Simulation summary

PBE predicts that the (100) surface of WGeSi (C2/m) (16.0 Å film) has a WF of 4.5 eV.
PW91 predicts that the (100) surface of B11 TiCu (6.2 Å slab) has a WF of 3.1 eV.
RPBE predicts that the (100) surface of D022 titanium trialuminide (I4/mmm) (3.8 Å slab) has a WF of 4.2 eV.
PBE predicts that the (010) surface of NbWMoC3 (Amm2) (5.9 Å slab) has a WF of 4.2 eV.
PW91 gives the (100) surface of InTe (C2/m) (11.5 Å film) a WF of 4.2 eV.
PBEsol predicts that the (110) surface of MnPtSb (F-43m) (8.7 Å film) has a WF of 4.6 eV.
PBEsol gives the (001) surface of titanium nitride (TiN) (16.8 Å slab) a WF of 3.0 eV. Experimentally, TiN (Fm-3m) has a work function of 4.7 eV.
r²SCAN+rVV10 predicts that the (010) surface of MgCdZn2O4 (Amm2) (11.8 Å film) has a WF of 5.5 eV.
PBE gives a (11-20)-oriented film of AuAg (≈9-Å-thick layer, film plane {110} in the underlying cubic frame, outermost Ag exchanged for Mg) a WF of 3.5 eV.
PBE gives the (010) surface of SrPb (Cmcm) (18.6 Å slab) a WF of 2.4 eV.
LDA gives the (0001) surface of SnGe (P-6m2) (14.4 Å film, hydrogen-capped) a WF of 4.2 eV.
PBE predicts that the (110) surface of gold (Au) (17.2 Å slab) has a WF of 5.0 eV. Experiment gives it a work function of 5.2 eV (fcc, single crystal, (110) face).
PBE predicts that a (111)-oriented film of LaBi3 (≈9 Å thick, Bi → In substitution at the outermost Bi sites) has a WF of 3.6 eV.
PBE predicts that the (110) surface of HfTaC2 (P4/mmm) (9.1 Å slab) has a WF of 3.4 eV.
PBEsol gives In substituting for Sn in a sheet of SnO (12.5% In) a WF of 4.7 eV.
PBEsol gives the (010) surface of VMnB2 (Amm2) (9.0 Å slab) a WF of 4.7 eV.